Formula; System; Functional; Remark; Result
antipolar orthorhombic HfO2 (space group Pbca) with substitutional aluminum at 6.25% of cation sites, charge-compensating vacancies at 1.56% of O sites and uncompensated vacancies at another 1.56% of O sites; stress-free, one quasi-random Hf30Al2O62 cell; r2SCAN+rVV10; -; "CN_eff(Al) 5.7; mean Al bond length 1.961 Å; CN_eff(Hf) 6.6; mean Hf bond length 2.124 Å; CN_eff(O) 3.4; mean O bond length 2.111 Å"
zinc blende AlN with Sc on 45.8% of the cation sites; stress-free, one quasi-random Al26Sc22N48 cell; r2SCAN+rVV10; -; "CN_eff(Al) 4.0; mean Al bond length 1.918 Å; CN_eff(Sc) 4.0; mean Sc bond length 2.078 Å; CN_eff(N) 3.8; mean N bond length 1.975 Å"
Zn-Hf co-doped h-BN-like AlN (4.17% Zn, 4.17% Hf of cation sites), constrained to be planar; stress-free, one quasi-random Al44Zn2Hf2N48 cell; r2SCAN+rVV10; -; "CN_eff(Al) 4.6; mean Al bond length 1.948 Å; CN_eff(Zn) 4.7; mean Zn bond length 2.072 Å; CN_eff(Hf) 4.9; mean Hf bond length 2.072 Å"
layered hexagonal Al0.67Sc0.33N (layers constrained to be planar) co-doped with 4.17% Be on the cation sublattice and 4.17% O on the anion sublattice; stress-free, one quasi-random Al30Sc16Be2N46O2 cell; r2SCAN+rVV10; -; "CN_eff(Al) 4.5; mean Al bond length 1.967 Å; CN_eff(Sc) 4.8; mean Sc bond length 2.105 Å; CN_eff(Be) 2.7; mean Be bond length 1.777 Å"
zinc blende AlN with Mg on 8.33% of the cation sites and Si on 8.33% of the cation sites; stress-free, one quasi-random Al40Mg4Si4N48 cell; r2SCAN+rVV10; -; "CN_eff(Al) 4.0; mean Al bond length 1.889 Å; CN_eff(Si) 3.9; mean Si bond length 1.773 Å; CN_eff(Mg) 4.0; mean Mg bond length 2.026 Å"
wurtzite Al0.67Sc0.33N carrying Be on the cation sublattice at 2.08% site occupancy and O on the anion sublattice at 2.08% site occupancy; stress-free, one quasi-random Al31Sc16BeN47O cell; r2SCAN+rVV10; -; "CN_eff(Al) 4.0; mean Al bond length 1.906 Å; CN_eff(Sc) 4.0; mean Sc bond length 2.070 Å; CN_eff(Be) 3.0; mean Be bond length 1.719 Å"
tetragonal polymorph of HfO2 (P42/nmc) with 6.25% of its cation sites taken by Al and 6.25% by Ta; clamped to the polar phase's (001) plane at 0% biaxial strain, in its own lowest orientation, one quasi-random Hf28Al2Ta2O64 cell; r2SCAN+rVV10; the tetragonal cell is distorted, and is tetragonal only on average; "CN_eff(Al) 4.0; mean Al bond length 1.795 Å; CN_eff(Hf) 6.3; mean Hf bond length 2.111 Å; CN_eff(Ta) 6.3; mean Ta bond length 2.025 Å"
layered hexagonal (held flat) Al0.83Sc0.17N with Gd on 2.08% of the cation sites; stress-free, one quasi-random Al39Sc8GdN48 cell; r2SCAN+rVV10; -; "CN_eff(Al) 4.6; mean Al bond length 1.965 Å; CN_eff(Gd) 4.9; mean Gd bond length 2.205 Å; CN_eff(Sc) 4.8; mean Sc bond length 2.092 Å"
Mg/Ti co-doped zinc-blende AlN (25% Mg and 25% Ti, as fractions of cation sites); stress-free, one quasi-random Al24Mg12Ti12N48 cell; r2SCAN+rVV10; -; "CN_eff(Al) 3.9; mean Al bond length 1.900 Å; CN_eff(Ti) 3.9; mean Ti bond length 1.920 Å; CN_eff(Mg) 3.9; mean Mg bond length 2.057 Å"
layered hexagonal Al0.75Sc0.25N (layers constrained to be planar) co-doped with 4.17% Zn on the cation sublattice and 4.17% O on the anion sublattice; stress-free, one quasi-random Al34Sc12Zn2N46O2 cell; r2SCAN+rVV10; -; "CN_eff(Al) 4.5; mean Al bond length 1.964 Å; CN_eff(Sc) 4.9; mean Sc bond length 2.101 Å; CN_eff(Zn) 4.6; mean Zn bond length 2.068 Å"
wurtzite AlN doped with 27.1% Sc on the cation sites; (0001) film at -1% biaxial strain, one quasi-random Al35Sc13N48 cell; r2SCAN+rVV10; -; "CN_eff(Al) 4.0; mean Al bond length 1.896 Å; CN_eff(Sc) 4.0; mean Sc bond length 2.062 Å; CN_eff(N) 3.8; mean N bond length 1.926 Å"
wurtzite Al0.75Sc0.25N doped with 8.33% B on the cation sites; (0001) film at -2% biaxial strain, one quasi-random Al32Sc12B4N48 cell; r2SCAN+rVV10; -; "CN_eff(Al) 4.0; mean Al bond length 1.883 Å; CN_eff(B) 2.9; mean B bond length 1.503 Å; CN_eff(Sc) 3.9; mean Sc bond length 2.055 Å"
rock salt AlN with Be on 4.17% of the cation sites and Hf on 4.17% of the cation sites; stress-free, one quasi-random Al44Be2Hf2N48 cell; r2SCAN+rVV10; -; "CN_eff(Al) 5.9; mean Al bond length 2.023 Å; CN_eff(Hf) 5.9; mean Hf bond length 2.115 Å; CN_eff(Be) 3.1; mean Be bond length 1.770 Å"
h-BN-like AlN with 16.7% Lu substitution on the cation sublattice, layers constrained to be planar; clamped to the wurtzite phase's (0001) plane at -1% biaxial strain, one quasi-random Al40Lu8N48 cell; r2SCAN+rVV10; -; "CN_eff(Al) 3.3; mean Al bond length 1.810 Å; CN_eff(Lu) 4.3; mean Lu bond length 2.100 Å; CN_eff(N) 3.1; mean N bond length 1.829 Å"
rock-salt AlN doped with 33.3 at.% Cr (cation basis); stress-free, one quasi-random Al32Cr16N48 cell; r2SCAN+rVV10; an electronic state is unsure; "CN_eff(Al) 6.0; mean Al bond length 2.032 Å; CN_eff(Cr) 6.0; mean Cr bond length 2.063 Å; CN_eff(N) 6.0; mean N bond length 2.041 Å"
aluminum and germanium co-doped monoclinic ZrO2 (P21/c) on 6.25% and 3.12% of cation sites respectively, with 1.56% of O sites vacant for charge compensation; stress-free, one quasi-random Zr29Al2GeO63 cell; r2SCAN+rVV10; -; "CN_eff(Al) 5.1; mean Al bond length 1.910 Å; CN_eff(Zr) 6.5; mean Zr bond length 2.129 Å; CN_eff(Ge) 5.4; mean Ge bond length 1.903 Å"